Simulation summary

Q: What does MACE-MPA-0 (machine-learned potential) give for TaNbC [P3m1] (P3m1 site ordering, fraction of unlike pairs = 40%)?
A: The ΔHf is -0.58 eV per atom.

Task: estimate the optB88-vdW result for WPtSe2Te2 [P2/m].
Answer: ΔHf -0.09 eV per atom

Q: What does DFT-PBE give for SnGeO2Te2 [Cmmm]?
A: The ΔHf is -0.60 eV per atom.

Q: What does rev-vdW-DF2 give for Pb4SSe2Te [Pm]?
A: The ΔHf is -0.52 eV per atom.

Q: What does DFT-PBE give for CuPt-ordered Ga2PAs [R3m]?
A: The ΔHf is -0.38 eV per atom.

Q: What does DFT-PBE give for Nb2CN [P4/mmm]?
A: The ΔHf is -0.82 eV per atom.

Q: What does MACE-MPA-0 (machine-learned potential) give for NaLiMn4S8 [F-43m]?
A: The ΔHf is -0.71 eV per atom.

Q: What does DFT-PBEsol give for AgNiPBr [R3m]?
A: The ΔHf is -0.10 eV per atom.

Q: What does SCAN give for NiGe [P63/mmc] (remark: doubtful: it includes the strain energy of another functional's geometry)?
A: The ΔHf is -0.31 eV per atom.

Task: estimate the DFT-PBE result for V2Mo3Ge2Si [Ibam].
Answer: ΔHf -0.31 eV per atom

Q: What does DFT-r2SCAN give for RbO [P-62m]?
A: The ΔHf is -1.13 eV per atom.
In the lab, Rb2O2 (Immm) shows a formation enthalpy of -472 kJ/mol (298 K).

Q: What does SevenNet-0 (machine-learned potential) give for TlReS4 [I41/amd] (remark: doubtful: it relaxed to a cell whose proportions differ from the given one's by over 8%)?
A: The ΔHf is -0.16 eV per atom.

Q: What does DFT-PBEsol give for Pb2BeSn2Te5 [P4mm]?
A: The ΔHf is -0.01 eV per atom.

Task: estimate the DFT-PBEsol result for PtOS [P3m1] (remark: doubtful: it includes the strain energy of another functional's geometry).
Answer: ΔHf -0.44 eV per atom

Task: estimate the LAK result for Al3B3N5As [Amm2] (remark: doubtful: it includes the strain energy of another functional's geometry).
Answer: ΔHf -0.54 eV per atom

Q: What does PET-OMat-S (machine-learned potential) give for ScTaPd2Pb2 [R3m]?
A: The ΔHf is -0.27 eV per atom.

Task: estimate the revPBE result for TiSi3C4 [P3m1] (remark: doubtful: it includes the strain energy of another functional's geometry).
Answer: ΔHf -0.21 eV per atom

Q: What does PBE+U give for Eu6Si5C2 [Pmmn]?
A: The ΔHf is -0.24 eV per atom.

Task: estimate the MACE-MPA-0 (machine-learned potential) result for BaSnZr2O6 [P4/mmm].
Answer: ΔHf -2.90 eV per atom

Q: What does DFT-PBE give for Ni6B2Sn5 [P-62m]?
A: The ΔHf is -0.17 eV per atom.

Task: estimate the PBE+D3(BJ) result for As3SbSe3Te3 [Pm].
Answer: ΔHf -0.07 eV per atom

Task: estimate the PBE+D3(BJ) result for Sb3As5O12 [P1].
Answer: ΔHf -1.26 eV per atom

Q: What does DFT (LDA) give for InGaAlAs3 [P3m1]?
A: The ΔHf is -0.32 eV per atom.

Task: estimate the PW91 result for InAgO [Cmme].
Answer: ΔHf -0.37 eV per atom